{"compound": "GaAs", "space_group": "F-43m", "system": "ordered alloy with Ge on 1 of 8 Ga sites, neutral Ga7GeAs8 cell of symmetry F-43m, in shear on (111) along [11-2], other stresses relaxed", "method": "r²SCAN", "separation of the gallium–arsenic neighbours most extended by the load when sheared to 17.5% strain [angstrom]": 2.505, "separation of the gallium–arsenic neighbours most extended by the load when sheared to 21% strain [angstrom]": 2.514, "separation of the gallium–arsenic neighbours most extended by the load when sheared to 24.5% strain [angstrom]": 2.525, "separation of the gallium–arsenic neighbours most extended by the load when sheared to 28% strain [angstrom]": 2.535, "separation of the gallium–arsenic neighbours most extended by the load when sheared to 31.5% strain [angstrom]": 2.547, "separation of the gallium–arsenic neighbours most extended by the load when sheared to 35% strain [angstrom]": 2.559}